Computed values

Formula  Case  Functional  Remark  Result
Be at the coincidence interface of Cu(111) with N-terminated TiN(111)  one solute atom per 0.66 nm², matched at 4:3 surface cells, rotated by 30°, TiN strained by -2.4% and -2.4%  GGA-PBEsol  the same calculation in r2SCAN missed its lab check; an idealized interface, with no sites tried inside the TiN  solute-induced change in the work of separation per solute atom in the Rice-Wang model, solute on the Cu side after fracture (negative = embrittling) 0.98 eV
interstitial F at the metastable form of the coincidence interface of tetragonal MoSi2(110) with O-terminated α-quartz SiO2(0001)  one solute atom per 1.59 nm², matched at 9:7 surface cells, rotated by 19°, SiO2 strained by 4.4% and 4%  r²SCAN  this method missed its lab check; an idealized interface, with no sites tried inside the SiO2; the partner has distorted; the clean interface may be only metastable; the host has moments that may be an artifact; the conductor would break within itself first; the fracture surfaces are metastable; the bare oxygen-rich face may have a lower form  ΔW_sep per solute atom (Rice-Wang), solute on the MoSi2 fracture surface, negative for embrittlement -0.15 eV; ΔW_sep/A, solute on the MoSi2 fracture surface -0.02 J m-2
P substituting for Ti at the coincidence interface of C54 TiSi2(001) with N-terminated TiN(111)  one solute atom per 1.38 nm², matched at 7:19 surface cells, rotated by 4.2°, TiN strained by -3.1% and -3.6%, with a the shortest axis and c the longest  GGA-PBEsol  the same calculation in r2SCAN missed its lab check; an idealized interface, with no sites tried inside the TiN; the fracture surfaces are metastable; the conductor would break within itself first  ΔW_sep per solute atom (Rice-Wang), solute on the TiSi2 fracture surface, negative for embrittlement -4.64 eV
Ti at the coincidence interface of Ir(111) with N-terminated wurtzite AlN(000-1)  one solute atom per 0.77 nm², matched at 4:3 surface cells, rotated by 30°, AlN strained by 1% and 1%  RPBE  the same calculation in r2SCAN missed its lab check; an idealized interface, with no sites tried inside the AlN; the fracture surfaces are metastable  solute-induced change in the work of separation per solute atom in the Rice-Wang model, solute on the Ir side after fracture (negative = embrittling) -1.41 eV
Ni substituting for Cu at the Σ5 (310)[001] symmetric tilt grain boundary in θ-CuAl2  one solute atom per 0.91 nm²  r²SCAN  not checked against measurements  Rice-Wang change in work of separation per solute atom, solute at its most stable site on either fracture surface (negative if embrittling) 0.02 eV; change in work of separation per unit area (solute at its most stable site on either fracture surface) 0.00 J m-2; energy to transfer the solute from a substitutional site in bulk CuAl2 to its most stable site on either fracture surface -0.02 eV
Sn at the Σ3 (112)[1-10] symmetric tilt grain boundary in fcc Ir  one solute atom per 0.72 nm²  RPBE  only its sign in r2SCAN was checked against measurements  Rice-Wang change in work of separation per solute atom, solute at its most stable site on either fracture surface (negative if embrittling) -2.25 eV
B at the Σ7 (111) twist grain boundary in fcc Cu  one solute atom per 1.16 nm²  GGA-PBEsol  only its sign in r2SCAN was checked against measurements  ΔW_sep per solute atom (Rice-Wang), as-cleaved solute site, negative for embrittlement 0.96 eV
Sb at the Mo(110)/β-Si3N4(0001) coincidence interface  one solute atom per 1.05 nm², matched at 15:2 surface cells, rotated by 19.5°, Si3N4 strained by 3.6% and 1.5%  GGA-PBEsol  the same calculation in r2SCAN missed its lab check; an idealized interface, with no sites tried inside the Si3N4; the fracture surfaces are metastable; the parted face has a broken bond, near which the guest sits; includes a transfer of charge that parted faces wouldn't have  ΔW_sep per solute atom (Rice-Wang), solute on the Si3N4 fracture surface, negative for embrittlement -1.43 eV
Mo at the Cu(111)/TaN(0001) coincidence interface with N-terminated WC-type TaN  one solute atom per 0.66 nm², matched at 4:3 surface cells, rotated by 30°, TaN strained by -0.6% and -0.6%  RPBE  the same calculation in r2SCAN missed its lab check; an idealized interface, with no sites tried inside the TaN; the two sides sheared, so it depends on the coverage; the fracture surfaces are metastable  ΔW_sep per solute atom (Rice-Wang), solute on the TaN fracture surface, negative for embrittlement -0.18 eV
Ru at the Σ5 (310)[001] symmetric tilt grain boundary in bcc W  one solute atom per 0.79 nm²  RPBE  only its sign in r2SCAN was checked against measurements  ΔW_sep per solute atom (Rice-Wang), as-cleaved solute site, negative for embrittlement -0.51 eV
Al_Si substitution at the coincidence-site-lattice interface between tetragonal MoSi2(110) and a graphene bilayer  one solute atom per 0.71 nm², matched at 4:13 surface cells, rotated by 13.9°, graphene strained by 2.1% and 1.8%  RPBE+D4  the same calculation in r2SCAN missed its lab check; an idealized interface, with no sites tried inside the graphene  ΔW_sep per solute atom (Rice-Wang), solute on the MoSi2 fracture surface, negative for embrittlement 0.06 eV
rhodium at the coincidence interface joining Cu(111) to bcc Ta(110)  one solute atom per 0.78 nm², matched at 14:10 surface cells, rotated by 10.2°, Ta strained by 3.1% and -2.7%  r²SCAN  this method missed its lab check; an idealized interface, with no sites tried inside the Ta; the conductor would break within itself first  solute-induced change in the work of separation per solute atom in the Rice-Wang model, solute on the Cu side after fracture (negative = embrittling) 0.96 eV; areal change in interface separation energy caused by the solute, solute left on the Cu surface 0.20 J m-2
bcc Mo Σ13 (431)[-111] symmetric tilt grain boundary containing Ni  one solute atom per 1.01 nm²  r²SCAN  only its sign was checked against measurements  Rice-Wang change in work of separation per solute atom, solute at its most stable site on either fracture surface (negative if embrittling) -0.20 eV; change in work of separation per unit area (solute at its most stable site on either fracture surface) -0.03 J m-2
Hf at the Mo(110)/TaN(0001) coincidence interface with Ta-terminated WC-type TaN  one solute atom per 1.05 nm², matched at 15:14 surface cells, rotated by 0.4°, TaN strained by 1.4% and -0.7%  r²SCAN  this method missed its lab check; an idealized interface, with no sites tried inside the TaN; the host has moments that may be an artifact  ΔW_sep per solute atom (Rice-Wang), solute on the TaN fracture surface, negative for embrittlement 0.47 eV; ΔW_sep/A, solute on the TaN fracture surface 0.07 J m-2
O substituting for N at the Σ3 (112)[1-10] symmetric tilt grain boundary in rock-salt TiN  one solute atom per 0.88 nm²  RPBE  not checked against measurements  Rice-Wang change in work of separation per solute atom, solute at its most stable site on either fracture surface (negative if embrittling) -0.83 eV
Ru(0001)/double-layer graphene coincidence interface containing C  one solute atom per 0.82 nm², matched at 13:16 surface cells, rotated by 13.9°, graphene strained by -1% and -1%  r2SCAN+rVV10  the same calculation in r2SCAN missed its lab check; an idealized interface, with no sites tried inside the graphene  Rice-Wang strengthening potency per solute atom for solute remaining on graphene after fracture (negative for an embrittler) 5.10 eV